Calculated properties

Crystal & Symmetry & Functional & Volume [Å³ per atom] \\
\hline
orthorhombic ScRuPdZn & Pmmm & r²SCAN & 15 \\